Li-Hf codoped zincblende AlN with 8.33% and 16.7% of the cations replaced, respectively, zero stress, one Al₃₆Hf₈Li₄N₄₈ special quasirandom structure (SQS)
functional: r2SCAN+rVV10
mean Bader charge of Al: 2.49 e
mean Bader charge of Li: 0.87 e
mean Bader charge of Hf: 2.29 e
mean Bader charge of N: -2.32 e

layered hexagonal phase of Al₀.₇₅Sc₀.₂₅N with silicon on 6.25% of the cation sites and a compensating cation-vacancy concentration of 2.08% of those sites, constrained to stay flat, in-plane cell vectors of the wurtzite phase's (0001) plane scaled by -3% biaxial strain, one special quasi-random Al₃₂Sc₁₂Si₃N₄₈ cell
functional: r2SCAN+rVV10
mean Bader charge of Al: 2.51 e
mean Bader charge of Sc: 1.85 e
mean Bader charge of Si: 3.16 e
mean Bader charge of N: -2.33 e